{"formula": "Ru substituting for Ni at the (111) twin boundary in MnP-type NiSi", "case": "substituting for Ni 1.6 Å from the boundary plane, one solute atom per 1.14 nm²", "xc": "r2SCAN", "remark": "not checked against measurements", "segregation energy from a substitutional site in bulk NiSi (negative if bound) [eV]": 0.30}
{"formula": "Cl in place of Ni at the Pnma NiSi(010)–2L graphene coincidence interface", "case": "1 solute atom/1.13 nm², supercell matching 4:21 surface cells, rotation θ = 12.6°, ε(graphene) = 2.4%, 1%", "xc": "r²SCAN+rVV10", "remark": "not checked against measurements; an idealized interface, with no sites tried inside the graphene; the solute relaxes over 1 Å off that site", "segregation energy from a substitutional site in bulk NiSi (negative if bound) (most stable site) [eV]": -5.73}